First-principles data

With r²SCAN-D4//ωB97X-D3(BJ), we obtain for the vapor-phase ligand metathesis of MoF5 with Al(CH3)3 giving Mo(CH3)F4 and Al(CH3)2F (remark: not checked against measurements) a reaction enthalpy at 298 K of -112.8 kJ/mol. Calculations on the reaction [C4H9S]* + Hf(OiPr)4 → OiPr* + [C4H9S]Hf(OiPr)3 (Hf(OiPr)4 = tetraisopropoxohafnium) at a full inhibitor layer of butanethiol (bound by BuSH → C4H9S* + ½ H2; 5.7 per nm²), less one molecule per cell, on bare Ru(0001) (1.57 nm² cell, gas at 10 Pa) with transition-state theory on optB88-vdW//r²SCAN+rVV10 (remark: not checked against measurements; a structure isn't fully relaxed; from a constrained structure, not a true saddle; the final products' energy is unknown; with estimated vibrations) yield a log10 of the net rate per site in s⁻¹, ignoring competing reactions (150 °C) of -47.3, a log10 of the net rate per site in s⁻¹, ignoring competing reactions (250 °C) of -39.1 and a log10 of the net rate per site in s⁻¹, ignoring competing reactions (350 °C) of -33.5. With HSE06 on r²SCAN geometries, we obtain for an O atom (bonded to 3 In and 1 Ga at 1.85 to 2.42 Å) in amorphous mixed oxide of indium, gallium and zinc in the atomic proportions 2:2:1 (defect-free, melt-quenched sample 8) (remark: such values missed their lab check; a learned potential made the glass; the sign means little, as η is near 1) a quadrupole coupling C_Q of ¹⁷O of 2.26 MHz. With PBE0-D3(BJ)//ωB97X-D3(BJ), we obtain for the gas-phase dissociative electron attachment e⁻ + MgCl(OiPr) → Mg(OiPr) + Cl⁻ (remark: not checked against measurements) a thermochemical threshold energy at 0 K of 1.12 eV. Calculations on the aqueous conversion of [Ga(HP2O7)(OH)(H2O)3]⁻ (octahedral, singlet, ligand bound by 2 phosphoryl O, protonated at phosphoryl O) to [Ga(H2P2O7)(OH)2(H2O)2]⁻ (octahedral, singlet, ligand bound by 2 phosphoryl O, protonated at phosphoryl O ×2) (balanced by liquid water; ligand, in any protonation state: pyrophosphate) with PBE0-D3(BJ)/SMD//B3LYP-D4 with no outer waters (remark: not checked against measurements) yield a standard Gibbs energy change at 25 °C of 1.1 kJ/mol. With r²SCAN on PBEsol geometries, we obtain for randomly placed C atoms on N sites in ZrN (space group Fm-3m) (5.8 per 100 lattice sites, or 12% of the N sites) a rough share of the projected density of states at the Fermi level (on Zr) of 83 %, a rough share of the projected density of states at the Fermi level (on N) of 16 % and a rough share of the projected density of states at the Fermi level (on C) of 2 %. With r²SCAN+rVV10//rev-vdW-DF2, we obtain for the reaction CH3N* → CH2N* + H* on Si-terminated ZrSi2(021) (axes c < a < b) (remark: the same calculation in rev-vdW-DF2 missed its lab check) an activation barrier from the adsorbed reactant of 0.91 eV. With transition-state theory on r²SCAN+rVV10, we obtain for the reaction Si-H* + GaMe3 → Si-GaMe2* + CH4 (ligand exchange on a hydrogen-ended surface) on Si(100)-(2×1), with one H on each dimer atom (1.18 nm² cell) (remark: not checked against measurements) a log10 of the rate of crossing the barrier in s⁻¹ (from the gas at 1 Torr, per free site, 100 °C) of -8.5, a log10 of the rate of crossing the barrier in s⁻¹ (from the gas at 1 Torr, per free site, 200 °C) of -6.6, a log10 of the rate of crossing the barrier in s⁻¹ (from the gas at 1 Torr, per free site, 300 °C) of -5.4, a log10 of the rate of crossing the barrier in s⁻¹ (from the gas at 1 Torr, per free site, 400 °C) of -4.5, a log10 of the rate constant of crossing the barrier in s⁻¹ (from the adsorbed state, 100 °C) of -1.5 and a log10 of the rate constant of crossing the barrier in s⁻¹ (from the adsorbed state, 200 °C) of 1.5.